Simulation summary

When SmBiAl2Mo2O12 (space group P21) (temperature: 300) is calculated with Boltzmann equation in the hybrid HSE06, the average lattice thermal conductivity at 300 K (HSE06) is 2.36 W/m·K, the lattice thermal conductivity along the least conductive direction at 300 K (BTE, HSE06) is 1.79 W/m·K, the κL,max/κL,min at 300 K (HSE06, BTE) is 1.58, the mean fractional phonon linewidth ⟨Γ/ω⟩ at T = 300 K from HSE06 is 2.7 % and the relative weight of the Wigner coherence term in κ_lat at 300 K (BTE with the HSE06 hybrid functional) is 32.43 %.
We ran Boltzmann equation in the hybrid HSE06 on CrMoF6 (space group R-3) (temperature: 300) (remark: without scattering by spins) and found that its average lattice thermal conductivity at 300 K (HSE06) is 7.5 W/m·K, its lattice thermal conductivity along the least conductive direction at 300 K (BTE, HSE06) is 6.53 W/m·K and its κL,max/κL,min at 300 K (HSE06, BTE) is 1.46.
We ran Boltzmann equation in the hybrid HSE06 on ordered Cs1.5K0.5HfO3 (space group Ama2) (temperature: 300) and found that its average lattice thermal conductivity at 300 K (HSE06) is 0.74 W/m·K, its lattice thermal conductivity along the least conductive direction at 300 K (BTE, HSE06) is 0.47 W/m·K, its κL,max/κL,min at 300 K (HSE06, BTE) is 2.61, its mean relative phonon linewidth at 300 K (BTE, HSE06) is 7.60 % and its relative weight of the Wigner coherence term in κ_lat at 300 K (BTE with the HSE06 hybrid functional) is 42.00 %.
We ran Boltzmann equation in the hybrid HSE06 on ordered Ge0.5Si0.5O2 (space group Cmmm) (temperature: 300) and found that its average lattice thermal conductivity at 300 K (HSE06) is 53.6 W/m·K, its lattice thermal conductivity along the least conductive direction at 300 K (BTE, HSE06) is 41.56 W/m·K, its κL,max/κL,min at 300 K (HSE06, BTE) is 1.69, its mean relative phonon linewidth at 300 K (BTE, HSE06) is 0.71 % and its relative weight of the Wigner coherence term in κ_lat at 300 K (BTE with the HSE06 hybrid functional) is 0.68 %.
We ran Boltzmann equation in the hybrid HSE06 on Pt2TiO6 (space group P42/mnm) (temperature: 300) and found that its average lattice thermal conductivity at 300 K (HSE06) is 33.8 W/m·K, its lattice thermal conductivity along the least conductive direction at 300 K (BTE, HSE06) is 30.49 W/m·K, its κL,max/κL,min at 300 K (HSE06, BTE) is 1.33, its mean relative phonon linewidth at 300 K (BTE, HSE06) is 0.73 % and its relative weight of the Wigner coherence term in κ_lat at 300 K (BTE with the HSE06 hybrid functional) is 1.09 %.
We ran Boltzmann equation in the hybrid HSE06 on Sc2Ni2SnTe (space group P-4m2) (temperature: 300) and found that its average lattice thermal conductivity at 300 K (HSE06) is 10.9 W/m·K, its lattice thermal conductivity along the least conductive direction at 300 K (BTE, HSE06) is 10.76 W/m·K, its κL,max/κL,min at 300 K (HSE06, BTE) is 1.02, its mean relative phonon linewidth at 300 K (BTE, HSE06) is 0.54 % and its relative weight of the Wigner coherence term in κ_lat at 300 K (BTE with the HSE06 hybrid functional) is 0.93 %.
We ran Boltzmann equation in the hybrid HSE06 on Si2ON2 (space group Pbcn) (temperature: 300) and found that its average lattice thermal conductivity at 300 K (HSE06) is 68.9 W/m·K, its lattice thermal conductivity along the least conductive direction at 300 K (BTE, HSE06) is 53.49 W/m·K, its κL,max/κL,min at 300 K (HSE06, BTE) is 1.48, its mean relative phonon linewidth at 300 K (BTE, HSE06) is 0.38 % and its relative weight of the Wigner coherence term in κ_lat at 300 K (BTE with the HSE06 hybrid functional) is 0.56 %.
We ran Boltzmann equation in the hybrid HSE06 on MgGa2GeN4 (space group Cmc21) (temperature: 300) and found that its average lattice thermal conductivity at 300 K (HSE06) is 88.6 W/m·K, its lattice thermal conductivity along the least conductive direction at 300 K (BTE, HSE06) is 82.31 W/m·K, its κL,max/κL,min at 300 K (HSE06, BTE) is 1.20, its mean relative phonon linewidth at 300 K (BTE, HSE06) is 0.41 % and its relative weight of the Wigner coherence term in κ_lat at 300 K (BTE with the HSE06 hybrid functional) is 0.28 %.